Computed values

Task: estimate the PBEsol+DMFT result for CoNi₂Se₄ in C2/m.
Answer: largest lasting moment of a d shell in the paramagnet 0.248 μB, largest instantaneous moment of a d shell 1.432 μB and mass enhancement of the quasiparticles 1.365

Q: What does DFT (PBEsol) give for C_N in AsGaInN in Pmc2₁ (1 in 8)?
A: The calculated gap between filled and empty levels is 0.000 eV.

Task: estimate the B3PW91 result for CaCl₃K in Cmcm.
Answer: calculated widest gap near the Fermi level 7.050 eV and calculated gap between filled and empty levels 7.050 eV

Task: estimate the HSE06 hybrid DFT result for the MoNb₈V₂ (100) surface in C2/m (7.5 Å film).
Answer: density of states within about 0.2 eV of the Fermi level 0.923 states/eV per atom

Q: What does PBEsol+DMFT give for Fe₅GaIr₆ in C2/m (remark: not the ground state)?
A: The largest lasting moment of a d shell in the paramagnet is 1.663 μB, the largest instantaneous moment of a d shell is 2.313 μB and the mass enhancement of the quasiparticles is 2.360.

Task: estimate the optPBE-vdW result for V_Bi⁰ (site 2 of 5) in Bi₁₀Te₃ in R3̄m (52-atom cell, Bi-rich) (remark: doubtful: it includes the strain energy of another functional's geometry).
Answer: formation energy 1.2 eV

Q: What does r2SCAN meta-GGA give for the HfPd₂Zr₃ (110) surface in P4mm (9.3 Å film)?
A: The mean distance to the nearest neighbour is 2.760 Å, the distance between the film's outermost nuclei is 6.940 Å and the shortest distance between two atoms is 2.672 Å.

Task: estimate the optB88-vdW result for a 2D form of HfSe₂TaTe₂ in P2/m (2 layers).
Answer: density of states within about 0.2 eV of the Fermi level 0.462 states/eV per atom

Task: estimate the SevenNet-l3i5 (machine-learned potential) result for Y6AsBi4Sb in C2.
Answer: formation energy -1.0 eV per atom

Q: What does PET-OMat-S (machine-learned potential) give for AgMg₄PdPt₂ in R3̄m?
A: The elastic constant C44 is 23.13 GPa, the Poisson's ratio (Hill average) is 0.385, the longitudinal speed of sound in a polycrystal is 3.816 km/s, the transverse speed of sound in a polycrystal is 1.649 km/s and the elastic Debye temperature is 217.7 K.

Task: estimate the HSEsol result for the Au₂Mg₄Pd (0001) surface in R3̄m (14.6 Å film).
Answer: calculated band gap 0.0 eV

Task: estimate the r2SCAN meta-GGA result for Na_Rh in CsCl-type InRh (1 in 16).
Answer: lattice constant a 3.218 Å, mean distance from the doped site to its 8 nearest neighbours 2.841 Å and change in volume per atom 1.259 %

Q: What does HSE06 hybrid DFT give for V_Ba⁰ in AuBaIn₂Si in I4mm (25-atom cell)?
A: The density of states within about 0.4 eV of the Fermi level is 0.326 states/eV per atom.

Task: estimate the DFT (PBEsol) result for the AlMg₃Y₃Zn₂ (101̄0) surface in P6̄2m (13.1 Å film).
Answer: work function 3.2 eV

Task: estimate the r2SCAN meta-GGA result for rock-salt DyS (remark: not the ground state).
Answer: calculated band gap 0.0 eV

Q: What does DFT (PBEsol) give for V_N⁰ in NTaTi₃ in Pm3̄m (40-atom cell, from the pure elements)?
A: The formation energy is 4.4 eV.

Q: What does WC give for the AgIn₄ (100) surface in I4/m (10.3 Å film)?
A: The calculated band gap is 0.0 eV.

Task: estimate the DFT-LDA result for the Pd₃Se₂ (100) surface in Cmcm (5.4 Å film).
Answer: work function 5.2 eV

Q: What does HSE06 hybrid DFT give for Au₄GaPt₂Sn₅ in P1 (middle pair)?
A: The density of states within about 0.4 eV of the Fermi level is 0.304 states/eV per atom.

Task: estimate the r²SCAN+rVV10 result for BiGeSbTe₄ in Pm.
Answer: volume 32 Å³ per atom

Task: estimate the r²SCANh result for S_W⁰ (next to 6 S) in STeW in P6̄m2 (24-atom cell).
Answer: calculated gap between filled and empty levels 0.136 eV

Q: What does HSE06 hybrid DFT give for Cl₆InK₄Tl in C2/m?
A: The elastic Debye temperature is 176.8 K.

Q: What does DFT (PBEsol) give for the (100) surface of TmNi2P2 in I4/mmm (3.8 Å film)?
A: The surface energy is 1.6 J/m².

Task: estimate the r2SCAN meta-GGA result for MgPbS₂ in R3̄m.
Answer: electron effective mass 0.33 electron masses